Calculated properties

* lithium chromium neptunium sulfide Li$_{3}$Cr$_{2}$NpS$_{6}$ (space group C2/m): DFT-r2SCAN density-of-states mass of conduction electrons 3.0 mₑ, effective conduction band density of states (300 K) 1.3e+20 cm⁻³, energy distance to the next-lowest conduction band with the same spin orientation 0.00 eV, hole mass 4.0 mₑ, hole density-of-states effective mass 5.4 mₑ, N$_{v}$ at room temperature 3.1e+20 cm⁻³
* strontium silver fluoride SrAg$_{3}$F$_{6}$ (space group Cmmm): DFT-r2SCAN (remark: elastically unstable) ρ 5.18 g/cm3